Simulation summary

* oxygen atom bound to the bare copper(110) surface, coverage 0.93 per nm²: rev-vdW-DF2 min. d(O–Cu), adsorbate O to surface Cu 2.03 Å